First-principles data

Q: What does PBEsol give for Sc₂InN₃ in P3̄m1 (under uniaxial strain of +1% in the [0001] direction, other dimensions fixed)?
A: The calculated band gap is 0.91 eV.

Task: estimate the r2SCAN+SOC result for ZrRhPdAu in Pmmm.
Answer: formation energy per atom -0.77 eV per atom